First-principles data

DFT (r2SCAN) predicts that the Ru/a-TiO/Ru junction with an approximately 7 Å film of melt-quenched TiO between hcp Ru(0001) slabs (most stable of 3 small samples, stacking sequence given bottom to top, close-packed rows aligned) (remark: a learned potential made the glass) has a mean Bader charge of the interlayer's Ti atoms of 1.76 e and a mean Bader charge of the interlayer's O atoms of -1.29 e.